Simulation summary

Compound, Functional, Work of interfacial separation per unit area [J/m2], Adhesion work (no more than twice the surface energy of the metal) [J/m2], Wetting angle [°], Interfacial spacing d [Å]
Pd(111)–C-terminated WC(0001) interface, r2SCAN+rVV10, 4.79, 3.78, 0, 1.57